Calculated properties

r2SCAN+rVV10 gives the etch step (*NH)SiF(CH3)2 + H2O(g) → *NH2 + SiF(CH3)2(OH)(g) (H2O breaking the last Si-N back bond) on α-cristobalite SiO2(101) with 4.9 single silanols per nm² (1.63 nm² cell) (remark: not checked against measurements) a reactant adsorption energy (negative if bound) of -0.58 eV, a net energy change from isolated reactants to isolated products of -0.09 eV, a final-state energy relative to the separated reactants (products still adsorbed) of -0.73 eV and an energy required to desorb the volatile reaction product of 0.64 eV. r²SCAN gives an extra Co atom in silicon-rich hydrogenated amorphous silicon nitride (SiN:H) with 13% H (charge +1, mean over cells) (remark: not checked against measurements; the glass is a bond-switching model) a barrier to diffuse 10 Å from its lowest-energy site of 2.31 eV. ωB97M-V with measured sublimation enthalpies and rev-vdW-DF2's formation energy of the solid gives the reaction MoCl5(g) + 11/2 SiHCl3(g) + H2(g) → MoSi2(s) + 7/2 SiCl4(g) + 15/2 HCl(g) (remark: this method missed its lab check) a heat of reaction at 298 K (ΔH) of -0.64 eV. r2SCAN on HSE06 geometries gives a H$_{\mathrm{i}}$-Y$_{\mathrm{Ti}}$ pair in anatase (TiO$_2$) (charge +1, spin 1/2, about Cs symmetry, nucleus: Ti with 6 O at 1.82 to 2.13 Å, 2.13 Å from the atom with the most spin) (remark: a lower, rearranged state exists; in a test radical the isotropic part was over 25% off the all-electron value) a ⁴⁷Ti isotropic hyperfine coupling constant of 4.00 MHz and a dipolar hyperfine constant T for ⁴⁷Ti (A∥ = a$_{iso}$ + 2T) of -0.18 MHz. PW6B95-D3(BJ)//ωB97X-D3(BJ) predicts that the gas-phase insertion SiH(N(CH3)2)3 + GeH2 → CH3N(CH3)Si(GeH3)(N(CH3)2)N(CH3)CH3 (remark: the same calculation in ωB97M-V missed its lab check on activation energies) has an enthalpy barrier at 298 K with respect to the free reactants on the singlet potential energy surface of -48.6 kJ mol⁻¹. optB88-vdW//rev-vdW-DF2 gives the fragmentation of adsorbed Al(CH$_2$CHCH$_2$)(CH$_3$) into Al(CH$_3$) and CH$_2$CHCH$_2$ adspecies on Al-terminated NiAl(100) (remark: this method puts whole depositions too far uphill) a reaction energy relative to isolated adsorbed species, without coadsorbate interactions of -1.07 eV. r2SCAN on HSE06 geometries gives Sb$_{\mathrm{La}}$ in A-type La$_2$O$_3$ (charge -1, spin 1/2, about Cs symmetry, nucleus: La with 7 O at 2.33 to 2.79 Å, 3.93 Å from the atom with the most spin) (remark: this charge is never the stable one) a spin density integrated over the atom's Voronoi cell of 0.005 electrons. ωB97M-V//ωB97X-D3(BJ) predicts that TaH(CH$_3$)$_3$Cl + AlH$_3$ → TaH$_2$(CH$_3$)$_3$ + AlH$_2$Cl (gas-phase ligand exchange) (remark: not checked against measurements) has a 298 K reaction enthalpy of 13.7 kJ mol⁻¹, a Gibbs free energy of reaction at 100 °C and 1 bar of 2.5 kJ mol⁻¹, a Gibbs free energy of reaction at 200 °C and 1 bar of -0.4 kJ mol⁻¹, a Gibbs free energy of reaction at 300 °C and 1 bar of -3.3 kJ mol⁻¹ and a Gibbs free energy of reaction at 400 °C and 1 bar of -6.2 kJ mol⁻¹. r2SCAN+rVV10//rev-vdW-DF2 predicts that CH$_3$CCHCCH$_2$* → CH$_2$CCHC* + CH$_3$* on Co/Si-terminated CoSi$_2$(110) (remark: the same calculation in rev-vdW-DF2 missed its lab check) has a transition-state energy relative to the adsorbed reactant of 1.81 eV. HSE06 on r2SCAN geometries gives an O atom (bonded to 1 Ga and 2 Zn; 3.37 Å from the defect) at an O vacancy holding two H (charge +2; as one H on metal and a hydroxyl; the missing O was bonded to 2 Ga and 1 Zn; nearest metals Ga at 1.7 Å, Zn at 2.0 Å, Ga at 2.9 Å, Zn at 3.0 Å and Ga at 3.3 Å) in amorphous Ga-Zn oxide (Ga:Zn = 1:5) (remark: such values missed their lab check; a learned potential made the glass) a nuclear quadrupole coupling constant C_Q of ¹⁷O of -4.82 MHz. HSE06-D3(BJ)//r2SCAN+rVV10 with a CCSD(T) cluster correction predicts that the etch step (*C)3Si• + BCl3(g) → (*C)3SiCl + BCl2(g) (the dangling bond taking Cl from BCl3) on 4H-SiC(0001) surface with each topmost Si atom terminated by one H atom (A$_{cell}$ = 0.98 nm²) (remark: this method missed its lab check on barriers; on the hexagonally stacked one of this polytype's two terraces; semilocal DFT tends to lower or remove radicals' barriers) has an activation barrier relative to the adsorbed reactants of 0.76 eV, a saddle-point energy relative to the separated-reactant asymptote of 0.39 eV, an activation energy of the reverse reaction starting from the adsorbed products of 0.60 eV and a maximum energy increase from any state to any later state along the reaction path, counting desorption of 0.76 eV. DD-PBE0 on HSE06 geometries predicts that a Ti$_{\mathrm{Hf}}$-In$_{\mathrm{Hf}}$ pair in monoclinic HfO$_2$ (charge 0, spin 1/2, about C1 symmetry, nucleus: O with 3 Hf at 2.14 to 2.22 Å and 1 Ti at 2.27 Å, 2.85 Å from the atom with the most spin) (remark: a lower, rearranged state exists) has a ¹⁷O Fermi contact term of -3.87 MHz, an anisotropic ¹⁷O hyperfine coupling constant b (A∥ = a + 2b) of -3.31 MHz, a quadrupolar coupling constant χ of oxygen-17 of -1.54 MHz and a spin density integrated over the atom's Voronoi cell of 0.017 electrons. transition-state theory on r2SCAN+rVV10 gives the reaction O-H* + AlCl3 → O-AlCl2* + HCl (first ligand exchange) on chlorinated α-Al2O3(0001), with 5.1 terminal Cl and 5.1 bridging OH per nm² (1.37 nm² cell) (remark: this method missed its lab check on barriers; a higher saddle may lie on the way) a log10(k/s⁻¹) from the adsorbed state at 300 °C of -3.5 and a log10(k/s⁻¹) from the adsorbed state at 400 °C of -1.3. DLPNO-CCSD(T)/CBS//B3LYP-D4 plus ωB97M-V/SMD solvation predicts that Si–H bond cleavage in SiH$_2$(OH)-H by OH⁻ in aqueous solution (with 3 extra explicit water molecules and 1 M etchant, via an associative route) (remark: this method missed its lab check; the change with temperature is unreliable) has a log10 of the pseudo-first-order Eyring rate constant per bond in s⁻¹ at 80 °C and 1 mol/L etchant of 3.0. optB88-vdW//rev-vdW-DF2 gives Al(CH$_3$)$_2$Cl on the Al/Sc-terminated (111) surface of Al$_3$Sc at an initial Cl coverage of 8.6 atoms nm⁻² (slab cell with a surface area of 1.16 nm²) (remark: the same calculation in rev-vdW-DF2 missed its lab check on clean surfaces; an adsorbed state may be short-lived) an adsorption energy E$_{ads}$ (negative = bound) of -0.52 eV. r2SCAN + transition-state theory with a kT/h prefactor predicts that an ordinary near-interface As–As bond in Al$_2$O$_3$/In$_{0.5}$Ga$_{0.5}$As(001) (As-terminated substrate) (1.2 Å into the In0.5Ga0.5As from interface 1, the upper As-terminated (001) face of In0.5Ga0.5As against Al2O3, total charge 0, reaction: among the atoms of As-As + HCl, a step that breaks As-As and As-H and forms As-As and As-H) (remark: one path at one site in one model; a more direct path may be much lower; not checked against measurements) has a log10(k$_{forward}$ [s⁻¹]), ZPE included, at 125 °C of -6.7, a log10(k$_{forward}$ [s⁻¹]), ZPE included, at 400 °C of 1.5, a decadic logarithm of the ZPVE-corrected rate constant of the reverse reaction in s⁻¹ at 125 °C of -16.5 and a decadic logarithm of the ZPVE-corrected rate constant of the reverse reaction in s⁻¹ at 400 °C of -4.3.